Simulation summary

With DFT (PBEsol), we obtain for ZnS (space group P63mc) a calculated direct band gap of 2.093 eV. In experiments on ZnS (sphalerite, F-43m), the band gap is 3.8 eV (p-type).